Simulation summary

r2SCAN+rVV10 gives rhombohedral Y8ZnTe4S3 in R-3m, no. 166 a 400–700 nm absorption cross section per volume of a sphere in water in the small-particle limit of 24 μm²/μm³ and a 700–1350 nm absorption cross section per volume of a sphere in water in the small-particle limit of 11 μm²/μm³. r2SCAN gives monoclinic ScNi3Zn9 in C2/m, no. 12 a 400–700 nm absorption cross section per volume of a sphere in water in the small-particle limit of 16 μm²/μm³ and a 700–1350 nm absorption cross section per volume of a sphere in water in the small-particle limit of 4.9 μm²/μm³. r2SCAN gives tetragonal CaMgPt2Al in I-4m2, no. 119 a 400–700 nm absorption cross section per volume of a sphere in water in the small-particle limit of 25 μm²/μm³ and a 700–1350 nm absorption cross section per volume of a sphere in water in the small-particle limit of 5.9 μm²/μm³. r2SCAN+rVV10 gives Au2SiTe3 in Imm2 a 400–700 nm absorption cross section per volume of a sphere in water in the small-particle limit of 11 μm²/μm³ and a 700–1350 nm absorption cross section per volume of a sphere in water in the small-particle limit of 5.9 μm²/μm³. r2SCAN gives YZr2Ni in P4mm a 400–700 nm absorption cross section per volume of a sphere in water in the small-particle limit of 17 μm²/μm³ and a 700–1350 nm absorption cross section per volume of a sphere in water in the small-particle limit of 3.9 μm²/μm³. r2SCAN predicts that monoclinic Sc2Pd2Zn3 in C2/m, no. 12 has a 400–700 nm absorption cross section per volume of a sphere in water in the small-particle limit of 23 μm²/μm³ and a 700–1350 nm absorption cross section per volume of a sphere in water in the small-particle limit of 5.0 μm²/μm³. r2SCAN+rVV10 predicts that PdSe2 in Cmce has a 400–700 nm absorption cross section per volume of a sphere in water in the small-particle limit of 14 μm²/μm³ and a 700–1350 nm absorption cross section per volume of a sphere in water in the small-particle limit of 3.8 μm²/μm³. r2SCAN predicts that tetragonal ZrNiP2 in P4/nmm, no. 129 has a 400–700 nm absorption cross section per volume of a sphere in water in the small-particle limit of 13 μm²/μm³ and a 700–1350 nm absorption cross section per volume of a sphere in water in the small-particle limit of 4.3 μm²/μm³. r2SCAN predicts that tetragonal ScPdSn2 in P4/mmm, no. 123 has a 400–700 nm absorption cross section per volume of a sphere in water in the small-particle limit of 14 μm²/μm³ and a 700–1350 nm absorption cross section per volume of a sphere in water in the small-particle limit of 5.7 μm²/μm³. r2SCAN predicts that hexagonal LaRh6GeAs3 in P-6m2, no. 187 has a 400–700 nm absorption cross section per volume of a sphere in water in the small-particle limit of 13 μm²/μm³ and a 700–1350 nm absorption cross section per volume of a sphere in water in the small-particle limit of 4.7 μm²/μm³. r2SCAN predicts that orthorhombic Ti2Pd2Au in Cmcm, no. 63 has a 400–700 nm absorption cross section per volume of a sphere in water in the small-particle limit of 12 μm²/μm³ and a 700–1350 nm absorption cross section per volume of a sphere in water in the small-particle limit of 5.4 μm²/μm³. r2SCAN predicts that tetragonal Pd4Cu3Ga in I4/mmm, no. 139 has a 400–700 nm absorption cross section per volume of a sphere in water in the small-particle limit of 20 μm²/μm³ and a 700–1350 nm absorption cross section per volume of a sphere in water in the small-particle limit of 4.7 μm²/μm³. r2SCAN gives orthorhombic PdRhTe3 in Cmc2_1, no. 36 a 400–700 nm absorption cross section per volume of a sphere in water in the small-particle limit of 15 μm²/μm³ and a 700–1350 nm absorption cross section per volume of a sphere in water in the small-particle limit of 6.1 μm²/μm³. r2SCAN predicts that tetragonal Ca2Ir3AgGe4 in P-4m2, no. 115 has a 400–700 nm absorption cross section per volume of a sphere in water in the small-particle limit of 29 μm²/μm³ and a 700–1350 nm absorption cross section per volume of a sphere in water in the small-particle limit of 4.0 μm²/μm³. r2SCAN gives cubic YMg16Al12 in I-43m, no. 217 a 400–700 nm absorption cross section per volume of a sphere in water in the small-particle limit of 6.5 μm²/μm³ and a 700–1350 nm absorption cross section per volume of a sphere in water in the small-particle limit of 2.0 μm²/μm³. r2SCAN gives cubic Sr2RhCuZn6 in Fm-3m, no. 225 a 400–700 nm absorption cross section per volume of a sphere in water in the small-particle limit of 15 μm²/μm³ and a 700–1350 nm absorption cross section per volume of a sphere in water in the small-particle limit of 7.1 μm²/μm³. r2SCAN predicts that monoclinic Hf4NiAuP2 in Pm, no. 6 has a 400–700 nm absorption cross section per volume of a sphere in water in the small-particle limit of 13 μm²/μm³ and a 700–1350 nm absorption cross section per volume of a sphere in water in the small-particle limit of 6.8 μm²/μm³. r2SCAN gives Sc4Ir2PdGa in R-3m a 400–700 nm absorption cross section per volume of a sphere in water in the small-particle limit of 20 μm²/μm³ and a 700–1350 nm absorption cross section per volume of a sphere in water in the small-particle limit of 7.6 μm²/μm³. r2SCAN predicts that monoclinic Ni5As4 in C2/m, no. 12 has a 400–700 nm absorption cross section per volume of a sphere in water in the small-particle limit of 19 μm²/μm³ and a 700–1350 nm absorption cross section per volume of a sphere in water in the small-particle limit of 4.8 μm²/μm³. r2SCAN gives FePd8 in I4/mmm a 400–700 nm absorption cross section per volume of a sphere in water in the small-particle limit of 14 μm²/μm³ and a 700–1350 nm absorption cross section per volume of a sphere in water in the small-particle limit of 2.9 μm²/μm³. r2SCAN predicts that monoclinic Ag5Ga in C2/m, no. 12 has a 400–700 nm absorption cross section per volume of a sphere in water in the small-particle limit of 21 μm²/μm³ and a 700–1350 nm absorption cross section per volume of a sphere in water in the small-particle limit of 1.6 μm²/μm³. r2SCAN gives monoclinic MoPd6Pt2 in C2/m, no. 12 a 400–700 nm absorption cross section per volume of a sphere in water in the small-particle limit of 8.9 μm²/μm³ and a 700–1350 nm absorption cross section per volume of a sphere in water in the small-particle limit of 2.2 μm²/μm³. r2SCAN predicts that monoclinic Au3Zn5 in C2/m, no. 12 has a 400–700 nm absorption cross section per volume of a sphere in water in the small-particle limit of 8.3 μm²/μm³ and a 700–1350 nm absorption cross section per volume of a sphere in water in the small-particle limit of 2.6 μm²/μm³. r2SCAN gives tetragonal Fe5GaAl2 in I4/mmm, no. 139 a 400–700 nm absorption cross section per volume of a sphere in water in the small-particle limit of 19 μm²/μm³ and a 700–1350 nm absorption cross section per volume of a sphere in water in the small-particle limit of 6.7 μm²/μm³. r2SCAN predicts that orthorhombic Cu4In in Imma, no. 74 has a 400–700 nm absorption cross section per volume of a sphere in water in the small-particle limit of 25 μm²/μm³ and a 700–1350 nm absorption cross section per volume of a sphere in water in the small-particle limit of 1.9 μm²/μm³. r2SCAN predicts that rhombohedral LaNi3 in R-3m, no. 166 has a 400–700 nm absorption cross section per volume of a sphere in water in the small-particle limit of 13 μm²/μm³ and a 700–1350 nm absorption cross section per volume of a sphere in water in the small-particle limit of 3.8 μm²/μm³. r2SCAN predicts that orthorhombic La2YSn7 in Cmmm, no. 65 has a 400–700 nm absorption cross section per volume of a sphere in water in the small-particle limit of 13 μm²/μm³ and a 700–1350 nm absorption cross section per volume of a sphere in water in the small-particle limit of 3.8 μm²/μm³. r2SCAN gives orthorhombic Y2Zn3Ga in Pmm2, no. 25 a 400–700 nm absorption cross section per volume of a sphere in water in the small-particle limit of 25 μm²/μm³ and a 700–1350 nm absorption cross section per volume of a sphere in water in the small-particle limit of 6.5 μm²/μm³. r2SCAN gives orthorhombic KCaReH9 in Pnma, no. 62 a 400–700 nm absorption cross section per volume of a sphere in water in the small-particle limit of 16 μm²/μm³ and a 700–1350 nm absorption cross section per volume of a sphere in water in the small-particle limit of 7.3 μm²/μm³. r2SCAN predicts that Zn2Ga6Al3 in R-3m has a 400–700 nm absorption cross section per volume of a sphere in water in the small-particle limit of 2.7 μm²/μm³ and a 700–1350 nm absorption cross section per volume of a sphere in water in the small-particle limit of 0.78 μm²/μm³. r2SCAN predicts that monoclinic La2Pd2Cu3 in C2/m, no. 12 has a 400–700 nm absorption cross section per volume of a sphere in water in the small-particle limit of 19 μm²/μm³ and a 700–1350 nm absorption cross section per volume of a sphere in water in the small-particle limit of 5.1 μm²/μm³. r2SCAN predicts that rhombohedral RhPd in R-3m, no. 166 has a 400–700 nm absorption cross section per volume of a sphere in water in the small-particle limit of 8.3 μm²/μm³ and a 700–1350 nm absorption cross section per volume of a sphere in water in the small-particle limit of 1.7 μm²/μm³.